crystal & symmetry & system & method & remark & result \\
\hline
Pt$_{4}$SSe$_{4}$Te$_{3}$ & Pm & +1.2% shear deformation between [010] and [001] & PBE+D3(BJ) & - & energy relative to the unstrained structure 0.410 meV atom⁻¹; shear stress σ$_{s}$ 0.518 GPa \\
Hf$_{4}$CN$_{3}$ & Cmmm & uniaxial strain ε = +3% along [100] & PET-MAD-S 1.6 (machine-learned potential) & - & energy relative to the unstrained structure 10.41 meV atom⁻¹; stress along the uniaxial loading direction (positive for tension) 9.460 GPa \\
Bi$_{2}$FeAlO$_{6}$ & R3 & uniaxial strain ε = +1.2% along [1$\bar{1}$00] & SevenNet-0 (machine-learned potential) & not the ground state & energy relative to the unstrained structure 0.702 meV atom⁻¹; stress along the uniaxial loading direction (positive for tension) 1.550 GPa \\
La$_{5}$YO$_{9}$ & P3m1 & -0.75% (11$\bar{2}$0) biaxial strain & DFT (PBE) & - & energy relative to the unstrained structure 0.836 meV atom⁻¹; average in-plane stress (tensile positive) -1.057 GPa \\
Mg$_{2}$SnSiN$_{4}$ & I$\bar{4}$ & (001) in-plane biaxial strain of +3%, no out-of-plane cell relaxation & DFT (PBEsol) & - & energy relative to the unstrained structure 20.71 meV atom⁻¹; average in-plane stress (tensile positive) 8.694 GPa \\
Al$_{3}$GaAs$_{4}$ & P$\bar{4}$3m & (111) in-plane biaxial strain of +4.5%, no out-of-plane cell relaxation & PBEsol+D3(BJ) & doubtful: it includes the strain energy of another functional's geometry & energy relative to the unstrained structure 95.85 meV atom⁻¹ \\
Bi$_{2}$TeSe & P3m1 & +0.75% (0001) biaxial strain & GFN1-xTB (tight binding) & - & energy relative to the unstrained structure 0.574 meV atom⁻¹; average in-plane stress (tensile positive) 0.428 GPa \\
MnTe & P63/mmc & +2.4% biaxial strain in the (0001) plane, other dimensions held & PET-OMat-S (machine-learned potential) & doubtful: it relaxed to a cell whose proportions differ from the given one's by over 8% & energy relative to the unstrained structure 9.893 meV atom⁻¹; average in-plane stress (tensile positive) 2.526 GPa \\
SnS$_{2}$ & Fd$\bar{3}$m & (001) in-plane biaxial strain of +1%, no out-of-plane cell relaxation & DFT (PBE) & - & energy relative to the unstrained structure 1.299 meV atom⁻¹; average in-plane stress (tensile positive) 0.830 GPa \\
HgZn$_{3}$S$_{2}$Se$_{2}$ & Cm & +1.5% uniaxial deformation along [100], cell otherwise fixed & DFT (PBEsol) & - & energy relative to the unstrained structure 1.247 meV atom⁻¹; stress along the uniaxial loading direction (positive for tension) 1.653 GPa \\
CoPtPd$_{2}$Si$_{4}$ & Pm & uniaxial strain ε = +1.5% along [001] & MACE-MPA-0 (machine-learned potential) & - & energy relative to the unstrained structure 1.390 meV atom⁻¹; stress along the uniaxial loading direction (positive for tension) 2.118 GPa \\
cubic perovskite BaNbO3 & Pm-3m & -1% biaxial strain in the (001) plane & MACE-MPA-0 (machine-learned potential) & - & energy relative to the unstrained structure 2.914 meV atom⁻¹; average in-plane stress (tensile positive) -3.332 GPa \\